Simulation summary

At the r2SCAN level, the +2 charge state of the peroxide created when holes self-trap in amorphous 1:3:6 In-Ga-Zn oxide (on atoms within a few Å of an O site at the top of the valence band, originally bonded to Ga at 1.86 Å, Zn at 1.92 Å, In at 2.11 Å, Fermi level at the conduction band minimum, against the perfect film) (remark: a learned potential made the glass; not checked against measurements, and a related check on crystals missed; one site in one model; the holes would rather be in the valence band) shows an E^f (q = +2) of 3.68 eV. According to optB88-vdW//r2SCAN+rVV10, tricarbonyl(trimethylenemethane)ruthenium adsorbed on a full inhibitor layer of 1,2,4-triazole (bound by triazole + OH* → C2H2N3* + H2O; 3.4 per nm²) on OH-terminated amorphous SiO2 (4.1 OH nm⁻²) (surface cell area 1.45 nm²) (remark: not checked against measurements; one patch of a glass that a learned potential made; the slab has a lower form) has an adsorption energy for molecular (undissociated) adsorption, negative if favourable of -0.77 eV. According to rev-vdW-DF2, surface decomposition of SiH3* to SiH2* + H* on the Si termination of Mo3Si(110) (remark: this method missed its lab check) has a transition-state energy relative to the adsorbed reactant of 0.10 eV. At the PBEsol + Boltzmann transport with a constant mean free path level, RhSn4 (I41/acd) (crystal structure from r2SCAN) (remark: the same calculation in r2SCAN missed its lab check) shows an apparent carrier concentration from the magnitude of the mean Hall coefficient at 295 K of 3.35 ×10²² cm⁻³ and a Hall mobility μ_H at 295 K per nanometer of mean free path of 0.886 cm² V⁻¹ s⁻¹. At the r2SCAN level, an O atom (bonded to 1 In and 3 Zn; 2.99 Å from the defect) at an O vacancy (charge +2; the missing O was bonded to 1 In and 3 Zn; nearest metals Zn at 2.0 Å, Zn at 2.0 Å, Zn at 2.3 Å, In at 2.4 Å and In at 3.3 Å) in amorphous In-Ga-Zn-O (In:Ga:Zn = 1:1:2) (remark: not checked against measurements; a learned potential made the glass; includes a lasting rearrangement of the glass; without the cell's charged background, about 0.2 eV higher per unit of positive charge; with the core hole its sign may differ) shows a ΔE_B(O 1s, initial state) with respect to the pristine-film O average of 0.40 eV and a ΔE_B(O 1s, initial state) with respect to the same site in the defect-free cell of 0.48 eV. At the scalar-relativistic r2SCAN level, a single gas-phase pair of neutral Rh and Cd atoms (lowest electronic state found, head-on collision, vs. center-of-mass energy) (remark: not checked against measurements) shows a minimum internuclear distance at a collision energy of 1000 eV of 0.702 Å and a minimum internuclear distance at a collision energy of 3000 eV of 0.505 Å. According to a collision-limit estimate on ωB97M-V//PBE0-D3(BJ) with Lindemann falloff, the gas-phase reaction SiI3N(CH3)2 → SiI3NCH3 + CH3 (remark: not checked against measurements; a structure keeps a stray imaginary mode) has a log10 of the upper limit to the rate constant in s⁻¹ at 300 °C in 100 Pa of N2 of -13.4. According to RPBE ΔSCF on r2SCAN+rVV10 geometries, a C atom (in C11H24N3Zr, which has no bond to the surface; bonded to 3 H and N; C-N 1.45 Å; one of 5 alike) of reacted ZrCp(NMe2)3 (turned into C11H24N3Zr (with H from the slab, with no bond to the surface)) on (0001) surface of ruthenium with every fcc hollow occupied by one hydrogen atom (adsorbed at a surface density of 0.99 × 10¹⁴ per cm²) (remark: not checked against measurements; other products may be lower; the hole is probably overscreened in this small cell; a charge-transfer final state, so the main line may lie higher) has a ΔBE(C 1s) vs. C bonded to 3 H and N in CpZr(NMe2)3(g), after adding the work function Φ of the adsorbate-free surface of 0.62 eV.